crystal	symmetry	system	theory	remark	electron work function [eV]
Ta3WMo2	-	slab model of the (100) surface, about 9 Å thick (on the ordered crystal's own axes), with Ru for the outermost Mo	r2SCAN	-	4.6
CaRuRhC2	I-4m2	(100) face, 7.4 Å film	r2SCAN	-	4.6
Pt7AlGe2	I4/mmm	(100) face, 6.0 Å film	N12	-	4.7
PtCuAl4	C2/m	(100) face, 6.7 Å film	HSE06	-	4.2
TiNbCAs	P-6m2	(11-20) face, 6.5 Å film	r2SCAN	-	4.1
Sn2GeSi	P-3m1	(10-10) surface, 11.0 Å film, hydrogen-capped	HSE06	-	4.2
MgAu3Zn4	C2/m	(010) face, 9.1 Å film	BEEF-vdW	-	4.4
Mg3Sc3CuGe2	P-62m	(10-10) face, 12.1 Å film	r2SCAN	-	3.2
LaRhPF	P4/nmm	(100) face, 7.8 Å film	PBEsol	-	3.6
NbNi2Sn	-	slab model of the (110) surface, about 11 Å thick, with Al for the outermost Sn	PBEsol	-	4.5
RhSn4	I41/acd	(110) face, 8.9 Å film	PBEsol	-	4.3
Ti2GaN	-	slab model of the (11-20) surface, about 9 Å thick (on the ordered crystal's own axes), with Fe for the outermost Ti	PBEsol	-	4.4
PtAg3	-	(11-20) film, about 8 Å thick ({110} on the underlying cubic axes), with Mg for the outermost Ag	PBEsol	-	3.6
HfTa2MoC3	R3m	(11-20) face, 6.2 Å film	r2SCAN	-	3.8
HfZrMo	I4mm	(100) face, 6.7 Å film	HSEsol	doubtful: the cells may differ in a second way, such as a distortion that only some of them made, so their differences needn't come from the stated change	3.4
CsF2	I4/mmm	(001) face, 10.7 Å film	PBEsol	-	6.9
V8N	P42/mnm	(100) face, 12.9 Å film	PBEsol	-	4.8
RhCo	-	slab model of the (110) surface, about 9 Å thick ({100} on the underlying cubic axes), with Al for the outermost Co	HISS	doubtful	4.9
BaAgZn2	R3m	(11-20) face, 6.7 Å film	r2SCAN	-	2.3
TaMoN	P4/nmm	(101) face, 8.6 Å film	PBEsol	-	4.6
PtCu	Pmc21	(110) face, 4.5 Å film	PBEsol	-	5.4
Fe3Pt2Ni	P4/mmm	(110) surface, 11.2 Å film	r2SCAN	-	4.8
La5PtZn4	P4/mmm	(110) surface, 10.5 Å film	HSE06	-	2.9
Sr2Pd	Pnma	(001) face, 19.3 Å film	r2SCAN	-	2.5